{"formula": "trigonal TiNb₃CN₃", "sg": "#156", "case": "-2.4% axial strain in the [112̄0] direction", "xc": "MS2", "electronic density of states near the Fermi level (within about 0.2 eV) [states/eV per atom]": 0.399}
{"formula": "cubic Sc₃Al", "sg": "#221", "case": "in the unit cell of Sc₃Sn", "xc": "HSEsol", "electronic density of states near the Fermi level (within about 0.2 eV) [states/eV per atom]": 1.109, "average Fermi velocity [10⁵ m/s]": 3.341, "G_Hill [GPa]": 41.76, "polycrystalline Young's modulus (Hill) [GPa]": 101.3, "second-order elastic constant C11 [GPa]": 99.83, "second-order elastic constant C12 [GPa]": 38.11}